DFT results

When an unsupported (101) nanosheet comprising 5 cationic layers of t-HfO2 (P42/nmc) (indexed on a 3.6 × 3.6 × 5.2 Å cell, with 3 H2O taken up on each face per 45 Å² cell) is calculated with one-shot HSE06 on r2SCAN+rVV10 orbitals and geometries (remark: this method missed its lab check; it may have no barrier to the lower form; sensitive to the arrangement of H; only metastable; the k-mesh can miss a band edge), the IE from the bulk valence band edge (two-face mean) is 7.13 eV.
We ran HSE06 on r2SCAN+rVV10 geometries on a free-standing ZrO2 slab (parent phase: antipolar orthorhombic Pbca, orientation: (100), cation layers: 6) (indexed on a 10.1 × 5.3 × 5.1 Å cell, with 1 HF taken up on each face per 27 Å² cell) (remark: not checked against measurements; sensitive to the arrangement of H; the k-mesh can miss a band edge) and found that its IP (average of both sides) is 9.00 eV, its electron affinity referenced to the mean vacuum level of the two surfaces is 3.56 eV and its computed E_gap (counting any surface states) is 5.4 eV.
We ran one-shot HSE06 on r2SCAN+rVV10 orbitals and geometries on an M-phase (P21/c) Hf0.5Zr0.5O2 (-101) film with 10 layers of metal ions and vacuum on both sides (Hf and Zr in alternate planes, bare) (remark: not checked against measurements; the k-mesh can miss a band edge) and found that its IP (average of both sides) is 7.64 eV, its electron affinity referenced to the mean vacuum level of the two surfaces is 2.05 eV and its computed E_gap (counting any surface states) is 5.6 eV.